DFT results

DFT-LDA gives Ga incorporated on the Ge sublattice ($\mathrm{Ga_{Ge}}$) (site 2 of 2) in SiGe$_5$N$_8$ (I$\bar{4}$) (with 20% gallium) (remark: doubtful: the moment doesn't fit the electron count, so bands are partly filled on this k-mesh) a net spin moment of the cell of 0.896 μB and a largest spin moment on one atom of 0.122 μB.